First-principles data

* ordered MgSi0.5Ge0.5PAs (C2, monoclinic), C2 configuration, 50% heteroatomic pairs: optB86b-vdW (remark: doubtful: it includes the strain energy of another functional's geometry) energy relative to the C2 order with 67% unlike pairs 0.988 meV/atom